When a ferroelectric Pca2_1 Hf0.5Zr0.5O2(001) film sandwiched between Mo(110) electrodes under short-circuit conditions (8 cation planes thick, ordered alloy, bcc Mo strained to fit the film, abrupt single-domain model, polarization counted from cubic fluorite, polarized from bottom to top, with one added H atom in the bottom electrode, one per 79 Å², neutral cell) is calculated with r²SCAN+rVV10 (remark: not checked against measurements), the nearest-neighbour Mo distance of the extra H after relaxation is 1.89 Å.